DFT results

formula & space group & functional & result \\
\hline
MnTaTi3 & C2/m & r2SCAN meta-GGA & free-carrier plasma energy without interband screening 3.26 eV; lowest principal unscreened plasma frequency 2.59 eV; lowest plasmon excitation energy 18.49 eV; fraction of incident sunlight absorbed by an opaque specimen 40 %; daylight transmission at 10 nm thickness 15 %; spectral extent of optical hyperbolicity 0.00 eV \\
Bi4RhNi2 & C2/m & r2SCAN meta-GGA & free-carrier plasma energy without interband screening 4.49 eV; lowest principal unscreened plasma frequency 3.36 eV; lowest plasmon excitation energy 16.03 eV; localized surface plasmon resonance quality factor −ε_1/ε_2 at 633 nm 0.27; fraction of incident sunlight absorbed by an opaque specimen 36 %; daylight transmission at 10 nm thickness 23 % \\
GaY4Se3 & Pm-3m & r2SCAN meta-GGA & free-carrier plasma energy without interband screening 3.30 eV; lowest plasmon excitation energy 15.08 eV; localized surface plasmon resonance quality factor −ε_1/ε_2 at 633 nm 0.14; fraction of incident sunlight absorbed by an opaque specimen 53 %; daylight transmission at 10 nm thickness 52 %; average interband contribution to Im(ε) in the 800–2500 nm range 22 \\
Ag2IrLa3 & Cmmm & r2SCAN meta-GGA & free-carrier plasma energy without interband screening 3.38 eV; lowest principal unscreened plasma frequency 3.02 eV; lowest plasmon excitation energy 11.08 eV; fraction of incident sunlight absorbed by an opaque specimen 43 %; daylight transmission at 10 nm thickness 28 %; spectral extent of optical hyperbolicity 0.00 eV \\